First-principles data

optB88-vdW//rev-vdW-DF2 run on VP2 (C2/m) (remark: not checked against measurements) finished: enthalpy of formation at 298 K from solid V and black phosphorus (harmonic approximation) = -0.600 eV atom⁻¹
PBE0-D3(BJ)//ωB97X-D3(BJ) run on gas-phase dissociative electron attachment e⁻ + SnCl3(NHtBu) → SnCl3⁻ + NHtBu (remark: not checked against measurements) finished: thermodynamic threshold energy at 0 K = -1.26 eV
r²SCAN+rVV10 run on HBr on chlorinated monoclinic HfO2(-111) with 2.3 terminal and 6.9 bridging Cl per nm², 0.76 intact molecules per nm² (remark: not checked against measurements) finished: E_slab+ads − E_slab − E_ads,free = -0.28 eV
rev-vdW-DF2 run on CH2N(CH)CHC on δ-Ni2Si(100), Ni-terminated, in the b < a < c axis setting (remark: this method missed its lab check) finished: E_f [CH4(g)/NH3(g)/H2(g) reference] = 6.33 eV
binary-encounter-Bethe (BEB) theory on Hartree-Fock orbitals with an ωB97M-V threshold run on gaseous AlMe(NiPr2), name: (diisopropylamido)(methyl)aluminium (remark: not checked against measurements) finished: maximum total ionisation cross section by electron impact = 24.3 Å², energy of the electron-impact ionisation cross-section maximum = 72 eV
DFT (r2SCAN) run on Al-doped m-HfO2 (P21/c), 6.25 cat% Al, with 1.56% compensating O vacancies, fully relaxed, single Hf30Al2O63 SQS (remark: not checked against measurements) finished: total energy difference with respect to the polar Pca2_1 polymorph = -59.0 meV per formula unit
detailed balance with unit sticking on optB88-vdW//rev-vdW-DF2 run on cyclo[CH2CH2CH2CHCH] adsorbed on Al/Co-terminated CoAl(110) (remark: the same calculation in rev-vdW-DF2 missed its lab check on binding energies) finished: log10 k_des (s⁻¹) at 200 °C = 4.8, log10 k_des (s⁻¹) at 300 °C = 7.1, log10 k_des (s⁻¹) at 400 °C = 8.6
B3LYP-D4/C-PCM run on transition state in the aqueous cleavage of the Ga-N bond of [Ga(OH)3-NH2]⁻ (a cluster model of GaN in an alkali) by water, 3 further explicit waters, in pure water, hydrolysis; at this point: Ga-N breaks finished: Ga(central)–N(leaving) bond length = 2.925 angstrom, unsigned wavenumber of the imaginary mode = 93 cm^-1
r²SCAN+rVV10 run on a free-standing (001) film of 6 cation layers cut from β (C2/m) Ga2O3, indexed on a 12.2 × 3.0 × 5.8 Å cell, 2×1 cell, with 5 H2O taken up on each face per 37 Å² cell (remark: not checked against measurements) finished: effective coordination number in cation layer 1 from the surface, averaged over both faces = 4.9, effective coordination number in cation layer 2 from the surface, averaged over both faces = 4.9, effective coordination number in cation layer 3 from the surface, averaged over both faces = 4.9
rev-vdW-DF2//r²SCAN+rVV10 run on clean TiSi2(001) with the C54 structure, HfCl4 adsorbed on a full inhibitor layer of 3-hexyne (bound by hexyne → C6H9* + H*; 2.6 per nm²), 1.57 nm² supercell (remark: not checked against measurements; the slab has a lower form) finished: non-dissociative adsorption energy (negative if bound) = -0.37 eV
r²SCAN+rVV10 run on hydrogen-free a-SiOC containing 9 at.% carbon (Si42C10O64 cell), reaction Si-O + HF → Si-F + H-O of one molecule with one Si-O bond, one 1.63 Å bond taken as typical, in a 134° Si–O–Si linkage with 4 O on the attacked Si and 2 Si on the leaving-group O, reactant state with the molecule nearby (remark: the glass is a bond-switching model) finished: Si–O distance (attacked atom to leaving atom) = 1.64 angstrom, Si–F_mol distance at the attacked Si = 2.89 angstrom, separation of the migrating hydrogen from the molecule-derived fluorine = 0.96 angstrom, leaving O–transferred H separation = 2.16 angstrom
optB88-vdW//r²SCAN+rVV10 run on amorphous SiO2 with 4.1 OH per 100 Å² of surface, tetrakis(ethylmethylamido)hafnium adsorbed on a full inhibitor layer of butylphosphonic acid (bound by BuPO3H2 + OH* → PC4H10O3* + H2O; 3.4 per nm²), less one molecule per cell,, 1.45 nm² supercell (remark: not checked against measurements; one patch of a glass that a learned potential made; the slab has a lower form) finished: non-dissociative adsorption energy (negative if bound) = -2.12 eV
r²SCAN+rVV10//rev-vdW-DF2 run on Al(CH3)2F adsorbed on the Mo(321) surface (remark: the same calculation in rev-vdW-DF2 missed its lab check on binding energies) finished: adsorption free energy in the harmonic approximation at 200 °C and 10 Pa = -1.42 eV, adsorption free energy in the harmonic approximation at 300 °C and 10 Pa = -1.13 eV, adsorption free energy in the harmonic approximation at 400 °C and 10 Pa = -0.84 eV
r²SCAN+rVV10 run on organosilicate glass (SiCOH) with CH2 as a quarter of its bridges (modelled as Si32C16O48H32), one triplet O2 molecule, at one cell's bottleneck, in a ring of 8 Si, 2 C and 6 O atoms, centred 1.67 Å from the nearest atom of the undisturbed glass, closest contact O to H 2.32 Å, at the transition state (remark: the glass is a bond-switching model; the search can miss sites where the gas takes an electron or reacts) finished: largest harmonic wavenumber of the guest species with the host immobilized = 1630 cm^-1, ω_harm of the guest (2nd highest mode, fixed host) = 220 cm^-1, 3rd highest harmonic frequency of the guest (host atoms fixed) = 190 cm^-1, 4th highest harmonic frequency of the guest (host atoms fixed) = 110 cm^-1, 5th highest harmonic frequency of the guest (host atoms fixed) = 100 cm^-1
PBEsol ΔSCF on r²SCAN+rVV10 geometries run on clean m-ZrO2(-111), C atom (bonded to 3 H and N; C-N 1.45 Å; one of 7 alike) of intact adsorbed Hf(NMe2)4, surface coverage 0.75 nm⁻² (remark: its lab check passed, but had no case like this) finished: C 1s core-electron binding energy (CEBE) from the adsorbate-free substrate's vacuum level on a scale anchored to one measured line = 290.37 eV
harmonic transition-state theory on r²SCAN+rVV10//rev-vdW-DF2 run on reaction MoH2Cp2* → MoH2(cyclo[CCHCHCHCH])(Cp)* + H* on Si-terminated Mo3Si(110) (remark: the same calculation in rev-vdW-DF2 missed its lab check on barriers) finished: log10 of the forward rate coefficient in s⁻¹ at 200 °C = 12.1, log10 of the forward rate coefficient in s⁻¹ at 300 °C = 12.3, log10 of the forward rate coefficient in s⁻¹ at 400 °C = 12.5, log10 of the reverse rate constant in s⁻¹ at 300 °C, per site at unit coverages = 1.3, reactive sticking coefficient at 300 °C (log10) = 0.0
transition-state theory on optB88-vdW//r²SCAN+rVV10 run on amorphous Al2O3 with 7.2 OH per 100 Å² of surface, MoCl5 adsorbed on a full inhibitor layer of aniline (bound by aniline + OH* → C6H6N* + H2O; 4.5 per nm²), at a gas pressure of 10 Pa, in a 1.11 nm² simulation cell (remark: not checked against measurements; one patch of a glass that a learned potential made; the slab has a lower form; with estimated vibrations) finished: log10 θ_mol,eq (fractional, non-reactive) at 400 °C = -7.9
rev-vdW-DF2 run on reaction Ru(cymene)(chd)* → Ru(cyclo[C(CH(CH3)2)CHCHC(CH2)CHCH])(chd)* + H* on Ru(0001) precovered with 3.8 NH per nm², 1.59 nm² cell, chd: 1,3-cyclohexadiene, cymene: p-cymene (remark: this method missed its lab check on clean surfaces' barriers) finished: transition-state energy relative to the adsorbed reactant = 0.38 eV
HSE06 ΔSCF on r²SCAN+rVV10 geometries run on pristine p(2×2)-reconstructed Si(100) with buckled dimers, Cl atom (bonded to Zr, and to Si of the surface; one of 2 alike) of intact adsorbed ZrCl4, surface coverage 0.85 nm⁻² (remark: not checked against measurements; partly dissociated, with a bond stretched by over 18%; at best metastable, as a reacted form is lower) finished: Cl 2p3/2 core-level shift with respect to Zr-bound Cl in gaseous ZrCl4 = -1.26 eV
r²SCAN on r²SCAN+rVV10 geometries run on Y_Hf–V_O pair at the 180° domain wall lying in the (100) plane of the polar o-phase (Pca2₁) of Hf0.5Zr0.5O2, tetragonal pattern inverted, polar layers in registry, alternating-layer cation order along c, q = +1, defect sites (0, 0, 0) and (-0.25, -0.25, -0.25) in the nonpolar reference cell, 3-coordinate O site, 1 complex per 51 Å² of DW (remark: not checked against measurements; uncorrected for its images' field, which can attract the wall; the defect changes its form as the wall passes) finished: magnitude of the energy change of the defect from one domain to the other = 0.761 eV
unimolecular rate theory on PBE0-D3(BJ) run on gaseous RhH(PF3)4, 10 Pa in 100 Pa of N2 (remark: the same calculation in ωB97M-V missed its lab check on main-group rates) finished: upper-limit log10 k_tot (k_tot in s⁻¹), single-step unimolecular dissociation, all channels, 100 °C = 1.7, upper-limit log10 k_tot (k_tot in s⁻¹), single-step unimolecular dissociation, all channels, 200 °C = 5.5, upper-limit log10 k_tot (k_tot in s⁻¹), single-step unimolecular dissociation, all channels, 300 °C = 6.5, upper-limit log10 k_tot (k_tot in s⁻¹), single-step unimolecular dissociation, all channels, 400 °C = 6.7, conservative (lower-bound) decomposition temperature, total one-step unimolecular rate of 0.01 s⁻¹ = 40 °C
r²SCAN ΔSCF run on InGaZnO4 with an amorphous structure, O atom (neighbours Ga at 1.81 Å (which has 4 O), Zn at 1.96 Å (4 O), Zn at 1.96 Å (4 O); 2.81 Å from the defect) at an O vacancy (charge 0; the missing O was bonded to 1 In, 1 Ga and 2 Zn; nearest metals In at 1.7 Å, Ga at 1.7 Å, Zn at 2.4 Å, Zn at 2.8 Å and In at 3.6 Å) (remark: not checked against measurements; a learned potential made the glass) finished: ΔBE(O 1s) relative to the O mean in the defect-free film = -0.43 eV
B3LYP-D4/C-PCM with no outer waters run on [WO2F3(OH)]²⁻(aq), distorted octahedron, spin multiplicity 1 finished: highest ν_harm = 3794 cm^-1
binary-encounter-Bethe (BEB) theory on Hartree-Fock orbitals with an ωB97M-V threshold run on gaseous GaPhCl2, name: dichloro(phenyl)gallium (remark: not checked against measurements) finished: total electron-impact ionization cross section at 70 eV = 20.4 Å², total electron-impact ionization cross section at 100 eV = 19.9 Å², total electron-impact ionization cross section at 200 eV = 15.9 Å², total electron-impact ionization cross section at 500 eV = 9.45 Å², total electron-impact ionization cross section at 1000 eV = 5.80 Å²